DFT results

crystal	space group	system	theory	result
tetragonal Al5Mn5Co4LiP5N20	I-4	-	DFT (r2SCAN)	volume 10.3 Å³/atom
orthorhombic SrBC2	Pnma	-	r²SCAN+rVV10	volume 13.6 Å³/atom
monoclinic AgCoGe	P2_1/c	-	DFT (r2SCAN)	maximum magnetic moment on an individual atom 1.30 Bohr magnetons; μ_0M 0.00 T; Fermi-level spin polarization magnitude 0.00 %
hexagonal GaTi3B8	P6/mmm	(11-21) face	DFT (r2SCAN)	surface energy γ 2.31 J m⁻²